Simulation summary

| Formula | System | Functional | Remark | Mean O-Al ICOHP for added O bonded to 3 Al [eV] | Mean oxygen–aluminum bond order (ICOBI) for added oxygen bound to 3 Al |
|---|---|---|---|---|---|
| O-adsorbed Al(100) (θ = 0.8 O/nm², initially adsorbate-free surface) | 1.27 nm² cell | r²SCAN+rVV10 | a rebuilt layer, which a real surface needn't reach; from a provisional projection | -4.96 | 0.51 |